Simulation summary

Calculations on an O vacancy (charge +1; the missing O was bonded to 2 Ga and 1 Zn; nearest metals Zn at 1.5 Å, Ga at 1.8 Å, Ga at 3.0 Å, Ga at 3.1 Å and Ga at 3.3 Å) in amorphous Ga-Zn oxide (Ga:Zn = 1:1) with DFT (r2SCAN) (remark: not checked against measurements; a learned potential made the glass; this form is never the stable one in HSE06) yield a standard deviation of the complete electron paramagnetic resonance line shape from hyperfine coupling to indium, gallium and hydrogen nuclei of 87.3 mT, a standard deviation of the complete electron paramagnetic resonance line shape from hyperfine coupling to all indium, gallium and hydrogen nuclei but the single largest contributor of 2.7 mT and a spin participation ratio (as a fraction of a cell of about 160 atoms) of 0.039. Calculations on an O vacancy holding one H (charge 0; as H on metal; the missing O was bonded to 1 In and 3 Zn; nearest metals Zn at 1.7 Å, Zn at 1.9 Å, Zn at 2.6 Å, In at 2.7 Å and Ga at 3.2 Å) in amorphous InGaZnO4 with HSE06 on r2SCAN geometries (remark: not checked against measurements; a learned potential made the glass; this form is never the stable one in HSE06) yield a standard deviation of the complete electron paramagnetic resonance line shape from hyperfine coupling to indium, gallium and hydrogen nuclei of 158.4 mT, a standard deviation of the complete electron paramagnetic resonance line shape from hyperfine coupling to all indium, gallium and hydrogen nuclei but the single largest contributor of 11.3 mT and a spin participation ratio (as a fraction of a cell of about 170 atoms) of 0.037. With DFT (r2SCAN), we obtain for an O vacancy (charge +1; the missing O was bonded to 3 Ga; nearest metals Ga at 1.6 Å, Ga at 1.9 Å, Ga at 2.3 Å, Ga at 3.0 Å and Ga at 3.7 Å) in amorphous Ga2O3 (remark: not checked against measurements; a learned potential made the glass; this form is never the stable one in HSE06) a standard deviation of the complete electron paramagnetic resonance line shape from hyperfine coupling to indium, gallium and hydrogen nuclei of 83.2 mT, a standard deviation of the complete electron paramagnetic resonance line shape from hyperfine coupling to all indium, gallium and hydrogen nuclei but the single largest contributor of 14.9 mT and a spin participation ratio (as a fraction of a cell of about 180 atoms) of 0.034. With DFT (r2SCAN), we obtain for an O vacancy holding two H (charge +1; as two H on metals; the missing O was bonded to 3 In and 1 Zn; nearest metals In at 2.2 Å, In at 2.2 Å, In at 2.5 Å, Zn at 2.6 Å and In at 3.3 Å) in non-crystalline In-Zn oxide of metal composition In:Zn = 2:1 (remark: not checked against measurements; a learned potential made the glass; the structure isn't a minimum in HSE06; this form is never the stable one in HSE06) a standard deviation of the complete electron paramagnetic resonance line shape from hyperfine coupling to indium, gallium and hydrogen nuclei of 21.5 mT, a standard deviation of the complete electron paramagnetic resonance line shape from hyperfine coupling to all indium, gallium and hydrogen nuclei but the single largest contributor of 16.2 mT and a spin participation ratio (as a fraction of a cell of about 170 atoms) of 0.045. Calculations on an O vacancy (charge +1; the missing O was bonded to 3 In and 1 Zn; nearest metals Zn at 2.0 Å, In at 2.1 Å, In at 2.5 Å, In at 3.0 Å and Zn at 3.6 Å) in a-In–Ga–Zn–O with cation ratio In:Ga:Zn = 4:2:3 with HSE06 on r2SCAN geometries (remark: not checked against measurements; a learned potential made the glass; it may ionize in a larger cell; this form is never the stable one in HSE06) yield a standard deviation of the complete electron paramagnetic resonance line shape from hyperfine coupling to indium, gallium and hydrogen nuclei of 283.3 mT, a standard deviation of the complete electron paramagnetic resonance line shape from hyperfine coupling to all indium, gallium and hydrogen nuclei but the single largest contributor of 42.9 mT and a spin participation ratio (as a fraction of a cell of about 170 atoms) of 0.065. Calculations on an O vacancy (charge +1; the missing O was bonded to 3 Ga; nearest metals Ga at 1.8 Å, Ga at 2.0 Å, Ga at 2.2 Å, In at 3.3 Å and Ga at 3.4 Å) in non-crystalline In-Ga oxide of metal composition In:Ga = 1:2 with DFT (r2SCAN) (remark: not checked against measurements; a learned potential made the glass; this form is never the stable one in HSE06) yield a standard deviation of the complete electron paramagnetic resonance line shape from hyperfine coupling to indium, gallium and hydrogen nuclei of 73.2 mT, a standard deviation of the complete electron paramagnetic resonance line shape from hyperfine coupling to all indium, gallium and hydrogen nuclei but the single largest contributor of 35.8 mT and a spin participation ratio (as a fraction of a cell of about 180 atoms) of 0.042. With DFT (r2SCAN), we obtain for an O vacancy holding one H (charge 0; as H on metal; the missing O was bonded to 3 In; nearest metals In at 2.1 Å, In at 2.1 Å, In at 3.1 Å, In at 3.7 Å and Ga at 3.7 Å) in a-In–Ga–Zn–O with cation ratio In:Ga:Zn = 10:1:1 (remark: not checked against measurements; a learned potential made the glass; it may ionize in a larger cell; this form is never the stable one in HSE06) a standard deviation of the complete electron paramagnetic resonance line shape from hyperfine coupling to indium, gallium and hydrogen nuclei of 494.0 mT, a standard deviation of the complete electron paramagnetic resonance line shape from hyperfine coupling to all indium, gallium and hydrogen nuclei but the single largest contributor of 58.5 mT and a spin participation ratio (as a fraction of a cell of about 180 atoms) of 0.049. With HSE06 on r2SCAN geometries, we obtain for an O vacancy holding one H (charge 0; as H on metal; the missing O was bonded to 2 Ga and 1 Zn; nearest metals Ga at 1.6 Å, Ga at 1.9 Å, Zn at 2.2 Å, Ga at 3.2 Å and Ga at 3.3 Å) in a-In–Ga–Zn–O with cation ratio In:Ga:Zn = 1:3:2 (remark: not checked against measurements; a learned potential made the glass; this form is never the stable one in HSE06) a standard deviation of the complete electron paramagnetic resonance line shape from hyperfine coupling to indium, gallium and hydrogen nuclei of 89.0 mT, a standard deviation of the complete electron paramagnetic resonance line shape from hyperfine coupling to all indium, gallium and hydrogen nuclei but the single largest contributor of 9.2 mT and a spin participation ratio (as a fraction of a cell of about 170 atoms) of 0.035. Calculations on an O vacancy holding one H (charge 0; as H on metal; the missing O was bonded to 2 In and 2 Ga; nearest metals Ga at 2.0 Å, In at 2.3 Å, Ga at 2.4 Å, In at 2.4 Å and Ga at 3.4 Å) in non-crystalline In-Ga oxide of metal composition In:Ga = 3:1 with HSE06 on r2SCAN geometries (remark: not checked against measurements; a learned potential made the glass; it may ionize in a larger cell; this form is never the stable one in HSE06) yield a standard deviation of the complete electron paramagnetic resonance line shape from hyperfine coupling to indium, gallium and hydrogen nuclei of 432.8 mT, a standard deviation of the complete electron paramagnetic resonance line shape from hyperfine coupling to all indium, gallium and hydrogen nuclei but the single largest contributor of 142.5 mT and a spin participation ratio (as a fraction of a cell of about 180 atoms) of 0.033. Calculations on an O vacancy holding one H (charge 0; as H on metal; the missing O was bonded to 3 Ga; nearest metals Ga at 1.7 Å, Ga at 1.7 Å, Ga at 2.0 Å, Ga at 3.3 Å and Zn at 3.4 Å) in non-crystalline Ga-Zn oxide of metal composition Ga:Zn = 2:1 with HSE06 on r2SCAN geometries (remark: not checked against measurements; a learned potential made the glass; this form is never the stable one in HSE06) yield a standard deviation of the complete electron paramagnetic resonance line shape from hyperfine coupling to indium, gallium and hydrogen nuclei of 125.1 mT, a standard deviation of the complete electron paramagnetic resonance line shape from hyperfine coupling to all indium, gallium and hydrogen nuclei but the single largest contributor of 17.9 mT and a spin participation ratio (as a fraction of a cell of about 170 atoms) of 0.027. With LAK on r2SCAN geometries, we obtain for interstitial H (charge 0; as a hydroxyl; nearest metals Ga at 2.4 Å, Zn at 2.5 Å, Ga at 2.6 Å, Zn at 2.7 Å and Zn at 2.8 Å) in non-crystalline Ga-Zn oxide of metal composition Ga:Zn = 1:2 (remark: not checked against measurements; a learned potential made the glass; this form is never the stable one in HSE06) a standard deviation of the complete electron paramagnetic resonance line shape from hyperfine coupling to indium, gallium and hydrogen nuclei of 71.9 mT, a standard deviation of the complete electron paramagnetic resonance line shape from hyperfine coupling to all indium, gallium and hydrogen nuclei but the single largest contributor of 1.1 mT and a spin participation ratio (as a fraction of a cell of about 160 atoms) of 0.047. With LAK on r2SCAN geometries, we obtain for an O vacancy (charge +1; the missing O was bonded to 4 Zn; nearest metals Zn at 1.6 Å, Zn at 2.1 Å, Zn at 2.7 Å, Zn at 2.7 Å and Ga at 3.2 Å) in non-crystalline Ga-Zn oxide of metal composition Ga:Zn = 1:5 (remark: not checked against measurements; a learned potential made the glass; this form is never the stable one in HSE06) a standard deviation of the complete electron paramagnetic resonance line shape from hyperfine coupling to indium, gallium and hydrogen nuclei of 1.2 mT, a standard deviation of the complete electron paramagnetic resonance line shape from hyperfine coupling to all indium, gallium and hydrogen nuclei but the single largest contributor of 0.6 mT and a spin participation ratio (as a fraction of a cell of about 150 atoms) of 0.060. With HSE06 on r2SCAN geometries, we obtain for an O vacancy (charge +1; the missing O was bonded to 1 In and 2 Zn; nearest metals In at 2.0 Å, Zn at 2.5 Å, Zn at 2.9 Å, Zn at 2.9 Å and Zn at 3.0 Å) in amorphous In-Ga-Zn oxide (In:Ga:Zn = 1:3:6) (remark: not checked against measurements; a learned potential made the glass; it may ionize in a larger cell; this form is never the stable one in HSE06) a standard deviation of the complete electron paramagnetic resonance line shape from hyperfine coupling to indium, gallium and hydrogen nuclei of 638.2 mT, a standard deviation of the complete electron paramagnetic resonance line shape from hyperfine coupling to all indium, gallium and hydrogen nuclei but the single largest contributor of 25.5 mT and a spin participation ratio (as a fraction of a cell of about 150 atoms) of 0.028. Calculations on an O vacancy holding two H (charge +1; as two H on metals; the missing O was bonded to 1 In and 3 Zn; nearest metals Zn at 1.7 Å, In at 1.9 Å, Zn at 2.2 Å, Zn at 2.7 Å and In at 3.2 Å) in amorphous In-Zn oxide (In:Zn = 1:2) with HSE06 on r2SCAN geometries (remark: not checked against measurements; a learned potential made the glass; this form is never the stable one in HSE06) yield a standard deviation of the complete electron paramagnetic resonance line shape from hyperfine coupling to indium, gallium and hydrogen nuclei of 32.0 mT, a standard deviation of the complete electron paramagnetic resonance line shape from hyperfine coupling to all indium, gallium and hydrogen nuclei but the single largest contributor of 14.4 mT and a spin participation ratio (as a fraction of a cell of about 160 atoms) of 0.060. Calculations on an O vacancy (charge +1; the missing O was bonded to 3 Ga; nearest metals Ga at 1.8 Å, Ga at 2.2 Å, Ga at 2.2 Å, Ga at 2.7 Å and Ga at 3.4 Å) in non-crystalline In-Ga oxide of metal composition In:Ga = 1:5 with HSE06 on r2SCAN geometries (remark: not checked against measurements; a learned potential made the glass; this form is never the stable one in HSE06) yield a standard deviation of the complete electron paramagnetic resonance line shape from hyperfine coupling to indium, gallium and hydrogen nuclei of 129.9 mT, a standard deviation of the complete electron paramagnetic resonance line shape from hyperfine coupling to all indium, gallium and hydrogen nuclei but the single largest contributor of 16.1 mT and a spin participation ratio (as a fraction of a cell of about 180 atoms) of 0.023. Calculations on an O vacancy (charge +1; the missing O was bonded to 1 In, 1 Ga and 2 Zn; nearest metals Zn at 1.8 Å, Zn at 1.8 Å, In at 2.6 Å, Ga at 2.9 Å and Zn at 3.5 Å) in amorphous In-Ga-Zn oxide (In:Ga:Zn = 5:1:6) with HSE06 on r2SCAN geometries (remark: not checked against measurements; a learned potential made the glass; it may ionize in a larger cell; this form is never the stable one in HSE06) yield a standard deviation of the complete electron paramagnetic resonance line shape from hyperfine coupling to indium, gallium and hydrogen nuclei of 16.1 mT, a standard deviation of the complete electron paramagnetic resonance line shape from hyperfine coupling to all indium, gallium and hydrogen nuclei but the single largest contributor of 14.0 mT and a spin participation ratio (as a fraction of a cell of about 160 atoms) of 0.060. With LAK on r2SCAN geometries, we obtain for an O vacancy (charge +1; the missing O was bonded to 3 In and 1 Zn; nearest metals In at 2.0 Å, Zn at 2.0 Å, In at 2.4 Å, In at 2.8 Å and Zn at 3.7 Å) in amorphous In-Ga-Zn oxide (In:Ga:Zn = 1:1:2) (remark: not checked against measurements; a learned potential made the glass; this form is never the stable one in HSE06) a standard deviation of the complete electron paramagnetic resonance line shape from hyperfine coupling to indium, gallium and hydrogen nuclei of 235.8 mT, a standard deviation of the complete electron paramagnetic resonance line shape from hyperfine coupling to all indium, gallium and hydrogen nuclei but the single largest contributor of 30.2 mT and a spin participation ratio (as a fraction of a cell of about 160 atoms) of 0.069. Calculations on an O vacancy (charge +1; the missing O was bonded to 2 Ga and 1 Zn; nearest metals Ga at 1.9 Å, Zn at 1.9 Å, Ga at 1.9 Å, Ga at 3.1 Å and Ga at 3.3 Å) in a-In–Ga–Zn–O with cation ratio In:Ga:Zn = 1:2:1 with DFT (r2SCAN) (remark: not checked against measurements; a learned potential made the glass; the structure isn't a minimum in HSE06; this form is never the stable one in HSE06) yield a standard deviation of the complete electron paramagnetic resonance line shape from hyperfine coupling to indium, gallium and hydrogen nuclei of 41.0 mT, a standard deviation of the complete electron paramagnetic resonance line shape from hyperfine coupling to all indium, gallium and hydrogen nuclei but the single largest contributor of 20.5 mT and a spin participation ratio (as a fraction of a cell of about 170 atoms) of 0.066. Calculations on an O vacancy (charge +1; the missing O was bonded to 2 In and 1 Ga; nearest metals In at 1.7 Å, In at 2.1 Å, Ga at 2.1 Å, Ga at 3.2 Å and Zn at 3.4 Å) in amorphous In-Ga-Zn oxide (In:Ga:Zn = 2:1:2) with DFT (r2SCAN) (remark: not checked against measurements; a learned potential made the glass; it may ionize in a larger cell; this form is never the stable one in HSE06) yield a standard deviation of the complete electron paramagnetic resonance line shape from hyperfine coupling to indium, gallium and hydrogen nuclei of 269.0 mT, a standard deviation of the complete electron paramagnetic resonance line shape from hyperfine coupling to all indium, gallium and hydrogen nuclei but the single largest contributor of 82.2 mT and a spin participation ratio (as a fraction of a cell of about 160 atoms) of 0.065. With HSE06 on r2SCAN geometries, we obtain for an O vacancy holding one H (charge 0; with one electron trapped on metals) in a-In–Ga–Zn–O with cation ratio In:Ga:Zn = 1:4:1 (remark: not checked against measurements; a learned potential made the glass; such forms are almost never the stable ones; some sites may ionize in a larger cell; some sites aren't minima in HSE06) a standard deviation of the full EPR spectrum due to In, Ga and H hyperfine coupling, averaged over 8 sites of 175.5 mT, a σ of the entire EPR pattern (In, Ga and H hfs), min of 8 sites of 72.7 mT, an rms width of the whole ESR spectrum from In, Ga and H hyperfine splittings (largest of 8 sites) of 540.8 mT and a spread in overall ESR rms width from combined In, Ga and H hfs (1σ over 8 sites) of 152.6 mT. Calculations on an O vacancy holding one H (charge 0; as H on metal; the missing O was bonded to 1 In and 2 Ga; nearest metals Ga at 1.9 Å, In at 1.9 Å, Ga at 2.1 Å, Ga at 3.1 Å and Ga at 3.6 Å) in a-In–Ga–Zn–O with cation ratio In:Ga:Zn = 2:3:1 with HSE06 on r2SCAN geometries (remark: not checked against measurements; a learned potential made the glass; this form is never the stable one in HSE06) yield a standard deviation of the complete electron paramagnetic resonance line shape from hyperfine coupling to indium, gallium and hydrogen nuclei of 165.9 mT, a standard deviation of the complete electron paramagnetic resonance line shape from hyperfine coupling to all indium, gallium and hydrogen nuclei but the single largest contributor of 75.8 mT and a spin participation ratio (as a fraction of a cell of about 170 atoms) of 0.045. Calculations on an O vacancy (charge +1; the missing O was bonded to 3 Zn; nearest metals Zn at 1.9 Å, Zn at 1.9 Å, Zn at 2.5 Å, Zn at 3.0 Å and Zn at 3.0 Å) in amorphous In-Ga-Zn oxide (In:Ga:Zn = 1:1:4) with DFT (r2SCAN) (remark: not checked against measurements; a learned potential made the glass; it may ionize in a larger cell; this form is never the stable one in HSE06) yield a standard deviation of the complete electron paramagnetic resonance line shape from hyperfine coupling to indium, gallium and hydrogen nuclei of 30.9 mT, a standard deviation of the complete electron paramagnetic resonance line shape from hyperfine coupling to all indium, gallium and hydrogen nuclei but the single largest contributor of 18.7 mT and a spin participation ratio (as a fraction of a cell of about 160 atoms) of 0.089. With DFT (r2SCAN), we obtain for an O vacancy holding one H (charge 0; as H on metal; the missing O was bonded to 3 Ga; nearest metals Ga at 1.5 Å, Ga at 1.8 Å, Ga at 2.1 Å, Ga at 3.2 Å and Ga at 3.7 Å) in non-crystalline Ga-Zn oxide of metal composition Ga:Zn = 5:1 (remark: not checked against measurements; a learned potential made the glass; this form is never the stable one in HSE06) a standard deviation of the complete electron paramagnetic resonance line shape from hyperfine coupling to indium, gallium and hydrogen nuclei of 71.6 mT, a standard deviation of the complete electron paramagnetic resonance line shape from hyperfine coupling to all indium, gallium and hydrogen nuclei but the single largest contributor of 31.7 mT and a spin participation ratio (as a fraction of a cell of about 170 atoms) of 0.044. Calculations on an O vacancy holding one H (charge 0; as H on metal; the missing O was bonded to 1 In and 2 Zn; nearest metals In at 1.7 Å, Zn at 2.2 Å, Zn at 2.5 Å, Zn at 2.6 Å and Zn at 3.1 Å) in non-crystalline In-Zn oxide of metal composition In:Zn = 1:5 with DFT (r2SCAN) (remark: not checked against measurements; a learned potential made the glass; this form is never the stable one in HSE06) yield a standard deviation of the complete electron paramagnetic resonance line shape from hyperfine coupling to indium, gallium and hydrogen nuclei of 426.4 mT, a standard deviation of the complete electron paramagnetic resonance line shape from hyperfine coupling to all indium, gallium and hydrogen nuclei but the single largest contributor of 2.6 mT and a spin participation ratio (as a fraction of a cell of about 150 atoms) of 0.048.